Computed values

We ran GFN1-xTB (tight binding) on wurtzite GeC in P63mc and found that its ΔE (vs. Cm phase) is -154.0 meV per atom.
When tetradymite-type Bi2SeTe2 in R-3m is calculated with DFT (LDA) (remark: doubtful: it includes the strain energy of another functional's geometry), the ΔE (vs. Cm phase) is -110.7 meV per atom.
When tin germanide (SnGe) in F-43m is calculated with PET-OMAD-S (machine-learned potential), the ΔE (vs. Cm phase) is -43.51 meV per atom.
We ran DFT-PBEsol on 2H-SiC in P63mc (started as wurtzite) and found that its ΔE (vs. Cm phase) is -265.4 meV per atom.
When vanadium niobium oxide (VNbO4) in Cmmm is calculated with DFT-r2SCAN (remark: doubtful: it includes the strain energy of another functional's geometry), the ΔE (vs. Cm phase) is -9.89 meV per atom.
We ran DFT-PBEsol on wurtzite SiGe in P63mc and found that its ΔE (vs. Cm phase) is 19.36 meV per atom.
When magnesium zinc oxide (MgZnO2) in P3m1 is calculated with rigid-ion Morse (force field), the ΔE (vs. Cm phase) is 0.79 meV per atom.
We ran PET-MAD-S 1.6 (machine-learned potential) on CuAu-ordered GaAlN2 and found that its ΔE (vs. Cm phase) is 4.37 meV per atom.
When B2 CoAl in Pm-3m is calculated with SevenNet-0 (machine-learned potential), the ΔE (vs. Cm phase) is -167.2 meV per atom.
When ilmenite-type zinc metastannate is calculated with MACE-MPA-0 (machine-learned potential), the ΔE (vs. Cm phase) is -130.9 meV per atom.
When intermetallic ZnAl in Pm-3m is calculated with PET-MAD-S 1.6 (machine-learned potential), the ΔE (vs. Cm phase) is 110.6 meV per atom.
When Zn2SSe in R3m is calculated with LDA (VWN) (remark: doubtful: it includes the strain energy of another functional's geometry), the ΔE (vs. Cm phase) is 5.70 meV per atom.